At the PBEsol+D3 level, F [Fmmm] (remark: without LO-TO splitting) shows a maximum zone-center phonon frequency (no LO-TO splitting) of 1009 cm-1. According to HSE06 hybrid DFT, Zr8CuRuRh2 [I4/mmm, No. 139] has a density of states N(E) averaged over approximately EF ± 0.4 eV of 0.554 states/eV per atom, a maximum phonon frequency at Γ (simulation cell) of 234.5 cm-1 and an energy relative to the composition-weighted average of Zr4RuRh and Zr4CuRh in their P4/mmm forms of 6.358 meV/atom. According to r2SCAN+D3(BJ), ordered ZnSn0.5Si0.5N2 [I-4, No. 82] has a volume of 11.6 Å³/atom. At the r2SCAN+D4 level, Rb4HCl2Br [P2/m, No. 10] shows a static k value of 6.0. According to WC, Mo3Sb [Pm-3n, No. 223] has a volume of 16.5 Å³/atom. At the MACE-MPA-0+D3(BJ) (machine-learned potential) level, Sr2InO3Cl [P4/nmm] (remark: without LO-TO splitting) shows a maximum zone-center phonon frequency (no LO-TO splitting) of 613 cm-1. According to HSE06 hybrid DFT, AgZnVO4 [I-4, No. 82] has a calculated electronic band gap of 3.99 eV. At the r2SCAN+rVV10 level, RhCu2Al [I4/mmm, No. 139] shows an E_form of -0.34 eV per atom.